1. Zr4In3 (space group P6/mmm): DFT-r2SCAN bulk elastic modulus 105 GPa
2. Sr<sub>2</sub>RhAu<sub>3</sub>Sn<sub>4</sub> (space group P-4m2, #115): DFT-r2SCAN N(E<sub>F</sub>) 0.50 per eV per atom
3. Ta<sub>2</sub>Se<sub>3</sub> (space group C2/m, #12): DFT-r2SCAN net magnetization 0.014 T, spin polarisation at the Fermi level 12 %
4. Pt<sub>5</sub>ZnGe (space group P4/mmm, #123): DFT-r2SCAN average net Bader charge per Pt atom -0.33 e, average net Bader charge per Zn atom 0.84 e, average net Bader charge per Ge atom 0.80 e
5. Y<sub>7</sub>Cu<sub>3</sub> (space group P6<sub>3</sub>mc, #186): DFT-r2SCAN average net Bader charge per Y atom 1.01 e, average net Bader charge per Cu atom -2.35 e
6. K2SbCl3F2 (space group P212121): DFT-r2SCAN nearest-neighbour Sb–F distance 1.97 Å, nearest-neighbour Sb–Cl distance 2.59 Å, nearest-neighbour K–F distance 2.62 Å
7. La<sub>3</sub>Pt<sub>2</sub>Sn<sub>3</sub> (space group Cmcm, #63): DFT-r2SCAN average interband ε₂ between 800 and 2500 nm 26
8. Cu<sub>2</sub>InF<sub>6</sub> (space group Pnnm, #58): DFT-HSE06 calculated minimum direct band gap 0.55 eV
9. NbNi<sub>4</sub>Ge<sub>2</sub> (space group P4<sub>2</sub>/mnm, #136): DFT-r2SCAN niobium 4d density of states at the Fermi energy per eV per niobium atom 1.48, nickel 3d density of states at the Fermi energy per eV per nickel atom 0.78, germanium 4s density of states at the Fermi energy per eV per germanium atom 0.032, germanium 4p density of states at the Fermi energy per eV per germanium atom 0.25
10. Cs2RbSmF6 (space group P21/c): DFT-r2SCAN E<sub>form</sub> -3.54 eV atom⁻¹
11. Zr<sub>3</sub>Cu<sub>2</sub>Al<sub>4</sub> (space group C2/m, #12): DFT-r2SCAN average interband ε₂ between 800 and 2500 nm 27
12. Zr2CrNi9 (space group P4/mmm): DFT-r2SCAN net magnetic moment μ 0.21 μB/atom
13. Ba<sub>2</sub>Mg<sub>12</sub>Pt<sub>7</sub> (space group P-6, #174): DFT-r2SCAN (remark: metallic, and in good metals electrons carry most of the heat) Pugh's ratio B/G 2.63, longitudinal sound velocity 3.79 km s⁻¹, shear-wave speed c<sub>s</sub> 1.90 km s⁻¹, average speed of sound 2.13 km s⁻¹, T<sub>Debye</sub> 232 K, lower limit of lattice thermal conductivity 0.56 W m-1 K-1
14. C<sub>4</sub>H<sub>14</sub>Cl<sub>2</sub>N<sub>2</sub>OV (space group C2/c, #15): r²SCAN+rVV10 nearest-neighbour N–H distance 1.02 Å, nearest-neighbour H–C distance 1.09 Å, nearest-neighbour V–O distance 1.59 Å, nearest-neighbour V–Cl distance 2.30 Å
15. Ca<sub>2</sub>PtSn<sub>3</sub> (space group Cm, #8): DFT-r2SCAN imaginary dielectric function ε<sub>2</sub> (interband only) at 3 eV 15, imaginary dielectric function ε<sub>2</sub> (interband only) at 5 eV 6.1
16. Tl<sub>4</sub>Dy<sub>3</sub>ErS<sub>8</sub> (space group R-3m, #166): r²SCAN+rVV10 electron effective mass in the ab plane 1.2 m0, effective electron mass in the c direction 0.70 m0
17. Li2CrPoO6 (space group R3): DFT-r2SCAN mean Bader basin volume V<sub>Bader</sub> of Li 3.1 Å3, mean Bader basin volume V<sub>Bader</sub> of Cr 6.3 Å3, mean Bader basin volume V<sub>Bader</sub> of Po 16.8 Å3, mean Bader basin volume V<sub>Bader</sub> of O 13.7 Å3
18. Zr<sub>5</sub>SiSb<sub>2</sub> (space group I4/mcm, #140): DFT-r2SCAN nearest-neighbour Si–Si distance 2.74 Å, nearest-neighbour Zr–Zr distance 2.74 Å, nearest-neighbour Zr–Si distance 2.80 Å, nearest-neighbour Zr–Sb distance 2.91 Å
19. Ba<sub>3</sub>LaIr<sub>2</sub>O<sub>9</sub> (space group C2/c, #15): DFT-r2SCAN electron occupation of the 5d subshell per iridium atom 6.5, iridium 5d band centre (filled states only, Fermi level at zero) -4.18 eV, electron occupation of the 2p subshell per oxygen atom 4.9, oxygen 2p band centre (filled states only, Fermi level at zero) -3.44 eV
20. Rh2FeAl (space group P4/mmm): DFT-r2SCAN volume 13.2 Å³/atom
21. PbMn<sub>3</sub>I<sub>8</sub> (space group R-3m, #166): r²SCAN+U+rVV10 nearest-neighbour Mn–I distance 2.94 Å, nearest-neighbour Pb–I distance 3.15 Å
22. CoIF<sub>2</sub> (space group C2/m, #12): r²SCAN+U+rVV10 volume 17.9 Å³/atom
23. La<sub>2</sub>SbP (space group R-3m, #166): r²SCAN+rVV10 plasma energy 1.12 eV, rms band velocity at the Fermi level 4.30 ×10⁵ m/s, product of resistivity and mean free path 176 ×10⁻¹⁶ Ω m², lowest plasma frequency ω<sub>p</sub> 1.02 eV, largest principal value of ω<sub>p</sub> 1.16 eV, ρλ product along the best axis 165 ×10⁻¹⁶ Ω m²
24. Cs<sub>4</sub>BaCa<sub>3</sub>F<sub>12</sub> (space group Im-3m, #229): DFT-HSE06 calculated band gap with SOC 8.56 eV